First-principles data

1. ferroelectric lithium niobate in R3c, No. 161, neutral F interstitial (Fᵢ), calculated in a cell of 40 atoms: LDA maximum host-atom displacement 0.805 Å